First-principles data

With HISS, we obtain for PtNi₃Al₄ (space group Im-3m, No. 229) a mean density of states in a window of roughly ±0.2 eV centred on E_F of 0.250 states/eV per atom, a shear modulus (VRH average) of 75.65 GPa, a Hill Young's modulus E_H of 199.6 GPa, a second-order elastic constant C11 of 232.7 GPa, a second-order elastic constant C12 of 160.1 GPa and a second-order elastic constant C44 of 123.1 GPa. Calculations on LaNi (space group P63/mmc) with BEEF-vdW yield a mean density of states in a window of roughly ±0.2 eV centred on E_F of 0.979 states/eV per atom and an avg. Fermi velocity v_F of 3.267 10⁵ m/s. Calculations on AgZnIn₂ (space group R-3m, No. 166) (-1.2% biaxial strain in the (0001) plane) with HSE (remark: doubtful: the k-mesh, or the interpolation on it, may be too coarse) yield a mean density of states in a window of roughly ±0.2 eV centred on E_F of 0.243 states/eV per atom and an avg. Fermi velocity v_F of 10.52 10⁵ m/s. Calculations on Zr₂InN MAX phase (+6.75% shear strain between [0001] and [1-100]) with r²SCAN yield a mean density of states in a window of roughly ±0.2 eV centred on E_F of 0.407 states/eV per atom, an E(ε) − E(0) of 22.61 meV/atom and a shearing stress (τ) of 5.949 GPa.